Simulation summary

Q: What does PBEsol give for SrCaLa<sub>2</sub>Cu in P4/mmm?
A: The lowest ω<sub>opt</sub>(Γ) (< 0 if imaginary) is 30.45 1/cm.

When Si (fcc, Fd-3m) at ambient pressure is measured, the thermal conductivity is 148 W/(m K) (298 K).
Q: What does r2SCAN give for silicon in P2<sub>1</sub>/m (pressurized to 4 GPa)?
A: The lowest ω<sub>opt</sub>(Γ) (< 0 if imaginary) is 70.12 1/cm, the directionally averaged lattice thermal conductivity κ<sub>L</sub> at 300 K is 57.10 W/mK and the isotopically pure lattice thermal conductivity κ<sub>pure</sub> at 300 K, averaged over x, y and z is 59.03 W/mK.

Task: estimate the r2SCAN result for Cu3Au-type PtNi<sub>3</sub> (under biaxial strain of -1% in the (110) plane).
Answer: lowest ω<sub>opt</sub>(Γ) (< 0 if imaginary) 153.4 1/cm

Task: estimate the HSEsol result for NbIrCo2 in P4/mmm (-1.6% biaxial strain in the (110) plane).
Answer: lowest ω<sub>opt</sub>(Γ) (< 0 if imaginary) 170.8 1/cm